Ta2AlC (P63/mmc), Mg migration by the vacancy mechanism, on Al's site, paired with a vacancy of Al by r²SCAN -> μ(Mg) in the lowest-energy state 0 μ_B, ground-state relaxation volume 3.0 Å^3, shortest Mg-Ta distance in the lowest-energy state 2.88 angstrom, shortest Mg-Al distance in the lowest-energy state 3.05 angstrom